Computed values

CrAsO4 in I-4; CHGNet 0.3.0 (machine-learned potential); incompressibility 21 GPa
h-TiAl$_{2}$; GGA-PBEsol; incompressibility 115 GPa
NbTi4N5 in R-3m; PET-OMAD-S (machine-learned potential); incompressibility 280 GPa
MnCo in Pm-3m; GGA-PBEsol; incompressibility 226 GPa
ordered Sc$_{0.8}$Ga$_{0.2}$N in R$\bar{3}$m, No. 166; MACE-MPA-0 (machine-learned potential); incompressibility 200 GPa
wurtzite beryllium telluride; GGA-PBE (remark: doubtful); incompressibility 119 GPa; vs observed: BeTe (F-43m): bulk modulus = 66.8 GPa
NbCd3 in Pm-3m; r²SCAN; incompressibility 106 GPa
Ga5Al3Te8 in P3m1; PET-OMat-S+D3(BJ) (machine-learned potential); incompressibility 20 GPa